DFT results

LDA predicts that a neutral oxygen vacancy (V$_\text{O}$) (next to 2 Bi and 2 Cu) in Bi$_5$Cu$_2$O$_{12}$ [C2/m] (38-atom cell) has a mean density of states in a window of roughly ±0.4 eV centred on E$_F$ of 0.474 states/eV per atom, a net μ$_{spin}$ per cell of 0.000 Bohr magnetons and a largest atomic spin magnetic moment of 0.000 Bohr magnetons. r2SCAN+SOC predicts that phosphorus substituting for nitrogen (P$_\text{N}$) in GaHf$_3$N$_2$ [P6$_3$/mmc] (1 in 16) has a mean density of states in a window of roughly ±0.4 eV centred on E$_F$ of 0.345 states/eV per atom.